PBE0-D3(BJ)//ωB97X-D3(BJ) gives the gas-phase protolysis ReF6 + (CH3)3CNH2 → Re((CH3)3CNH)F5 + HF (remark: the same calculation in ωB97M-V missed its lab check on transition metals' reaction enthalpies; strong spin-orbit coupling is left out) a reaction enthalpy at 298 K of -60.2 kJ/mol.
r2SCAN ΔSCF gives the fluorine–vacancy complex (F_O–V_O) in alpha-quartz germanium dioxide (charge -1, atom: F with 2 Ge at 2.05 to 2.07 Å and 2 O at 2.65 to 2.66 Å, part of the defect) (remark: such values missed their lab check, which had only other elements) a core-level F 1s binding-energy shift (relative to F on O's site at charge +1) of -4.35 eV, an initial-state part of the F 1s shift (relative to F on O's site at charge +1) of -3.96 eV and a final-state (screening) part of the F 1s shift (relative to F on O's site at charge +1) of -0.39 eV.